Calculated properties

In3Ta3O6(BO3)2 (P31m) by r2SCAN -> density 6.80 g/cm³, cohesive energy 6.31 eV/atom
lead tin tetrafluoride (P2/c) by r2SCAN+rVV10 -> density 6.92 g/cm³, energy above competing phases -14 meV/atom, cohesive energy 4.23 eV/atom; vs measured: PbSnF4 (tetragonal, P4/nmm): density 6.57 g/cm³ (X-ray density)
thorium(IV) selenide (Amm2) by rev-vdW-DF2 -> density 8.49 g/cm³, energy above competing phases 29 meV/atom; vs measured: ThSe2 (orthorhombic, Pnma): density 8.5 g/cm³ (298 K)
Ba2HfTiO6 (P4mm) by r2SCAN -> density 7.19 g/cm³, energy above competing phases 2 meV/atom, cohesive energy 6.75 eV/atom
CaGeTe2 (R-3m) by r2SCAN -> density 5.10 g/cm³, energy above competing phases 108 meV/atom, cohesive energy 3.51 eV/atom
Li3SrGeN2 (P21/m) by PBEsol -> density 3.85 g/cm³, states at Fermi level 0.07 per eV per atom
calcium imide (Pmmn) by r2SCAN -> density 2.62 g/cm³, energy above competing phases 49 meV/atom, cohesive energy 3.95 eV/atom
YbNiN (P42/mmc) by r2SCAN -> density 9.75 g/cm³, energy above competing phases 88 meV/atom, cohesive energy 4.78 eV/atom, states at Fermi level 0.94 per eV per atom
CaMgTl2 (Fm-3m) by PBEsol -> density 7.75 g/cm³, states at Fermi level 0.25 per eV per atom
Zn2Pt3O8 (P4332) by r2SCAN -> density 9.19 g/cm³, energy above competing phases 80 meV/atom, cohesive energy 4.16 eV/atom
Li2AuH2 (I4/mmm) by r2SCAN -> density 6.53 g/cm³, cohesive energy 2.57 eV/atom, states at Fermi level 0.181 per eV per atom
PtP3 (Im-3) by r2SCAN -> density 7.08 g/cm³, energy above competing phases 154 meV/atom, cohesive energy 4.40 eV/atom, states at Fermi level 0.46 per eV per atom
CePtN (P4/nmm) by r2SCAN -> density 10.60 g/cm³, cohesive energy 6.03 eV/atom, states at Fermi level 0.267 per eV per atom
SrAcAlO4 (I4mm) by PBEsol -> density 7.35 g/cm³
CaGeP2S6 (R3) by r2SCAN+rVV10 -> density 2.65 g/cm³, energy above competing phases 66 meV/atom, cohesive energy 3.90 eV/atom
copper zinc tin selenide (Pmm2) by r2SCAN+rVV10 -> density 5.70 g/cm³, energy above competing phases 40 meV/atom, cohesive energy 3.46 eV/atom, states at Fermi level 0.02 per eV per atom; vs measured: Cu2ZnSnSe4 (tetragonal, I-4): density 5.671 g/cm³ (single crystal, grown by Bridgman method, X-ray density)